formula & space group & theory & result \\
\hline
Rb2GeBr4 & Pnma & DFT-r2SCAN & self-trapping energy of the hole polaron 0.97 eV; single-particle level of the hole polaron measured from the VBM 2.26 eV \\
La$_{2}$O$_{3}$ & R-3c & DFT-r2SCAN & self-trapping energy of the hole polaron 0.30 eV; single-particle level of the hole polaron measured from the VBM 1.11 eV \\
Tl$_{2}$ZnCl$_{4}$ & Pnma & r²SCAN+rVV10 & self-trapping energy of the hole polaron 0.79 eV; single-particle level of the hole polaron measured from the VBM 2.17 eV \\
Na$_{5}$Mo$_{2}$O$_{8}$(OH)·H$_{2}$O & P2$_{1}$/m & DFT-r2SCAN & self-trapping energy of the hole polaron 1.53 eV; single-particle level of the hole polaron measured from the VBM 3.45 eV; STH level depth on oxygen 3.45 eV \\
KHTe2O6F2 & P1 & r²SCAN+rVV10 & self-trapping energy of the hole polaron 1.41 eV; single-particle level of the hole polaron measured from the VBM 2.95 eV \\
AcVO$_{4}$ & P2$_{1}$/c & DFT-r2SCAN & self-trapping energy of the hole polaron 0.49 eV; single-particle level of the hole polaron measured from the VBM 1.67 eV \\
K$_{2}$SbOF$_{5}$ & Cm & r²SCAN+rVV10 & self-trapping energy of the hole polaron 1.44 eV; single-particle level of the hole polaron measured from the VBM 3.02 eV \\
BaTeO$_{3}$ & P2$_{1}$/m & DFT-r2SCAN & self-trapping energy of the hole polaron 0.49 eV; single-particle level of the hole polaron measured from the VBM 1.56 eV \\
Cs$_{5}$InTa$_{6}$F$_{36}$ & P1 & DFT-r2SCAN & self-trapping energy of the hole polaron 2.17 eV; single-particle level of the hole polaron measured from the VBM 4.12 eV \\
Si$_{2}$O$_{3}$Cl$_{2}$ & R-3 & r²SCAN+rVV10 & self-trapping energy of the hole polaron 0.66 eV; single-particle level of the hole polaron measured from the VBM 1.99 eV \\
AlOCl & Pmmn & r²SCAN+rVV10 & self-trapping energy of the hole polaron 0.77 eV; single-particle level of the hole polaron measured from the VBM 2.43 eV \\
Cs6SbTe5O11F7 & P-1 & r²SCAN+rVV10 & self-trapping energy of the hole polaron 1.51 eV; single-particle level of the hole polaron measured from the VBM 3.28 eV \\
YB$_{3}$O$_{6}$ & Ibam & DFT-r2SCAN & self-trapping energy of the hole polaron 0.52 eV; single-particle level of the hole polaron measured from the VBM 1.70 eV \\
NaLiCuPO$_{4}$ & P3$_{2}$ & DFT-r2SCAN & self-trapping energy of the hole polaron 1.44 eV; single-particle level of the hole polaron measured from the VBM 2.75 eV \\
Zn$_{2}$(NH$_{2}$)F$_{3}$ & Pmn2$_{1}$ & DFT-r2SCAN & self-trapping energy of the hole polaron 1.05 eV; single-particle level of the hole polaron measured from the VBM 2.32 eV \\
K$_{3}$HI$_{2}$ & Pnma & r²SCAN+rVV10 & self-trapping energy of the hole polaron 0.61 eV; single-particle level of the hole polaron measured from the VBM 1.40 eV \\
TlBaCaY(C2O4)4·8H2O & I-4 & r²SCAN+rVV10 & self-trapping energy of the hole polaron 1.16 eV; single-particle level of the hole polaron measured from the VBM 2.74 eV \\
Cs2TiS3 & Cmcm & r²SCAN+rVV10 & self-trapping energy of the hole polaron 0.20 eV; single-particle level of the hole polaron measured from the VBM 0.76 eV \\
LuHf2O5I & P21/c & r²SCAN+rVV10 & self-trapping energy of the hole polaron 0.34 eV; single-particle level of the hole polaron measured from the VBM 1.03 eV \\
NaBa$_{3}$NbO$_{6}$ & R-3c & DFT-r2SCAN & self-trapping energy of the hole polaron 0.68 eV; single-particle level of the hole polaron measured from the VBM 1.92 eV \\
Ge3Te2O12 & P213 & DFT-r2SCAN & self-trapping energy of the hole polaron 0.91 eV; single-particle level of the hole polaron measured from the VBM 2.28 eV; STH level depth on oxygen 2.28 eV \\
orthorhombic BaSiO$_{3}$ & - & DFT-r2SCAN & self-trapping energy of the hole polaron 0.98 eV; single-particle level of the hole polaron measured from the VBM 2.49 eV \\
Mg$_{2}$ZnO$_{3}$ & I4/mmm & DFT-r2SCAN & self-trapping energy of the hole polaron 0.15 eV; single-particle level of the hole polaron measured from the VBM 1.43 eV \\
BiTa3O9 & Pnma & DFT-r2SCAN & self-trapping energy of the hole polaron 0.58 eV; single-particle level of the hole polaron measured from the VBM 1.64 eV \\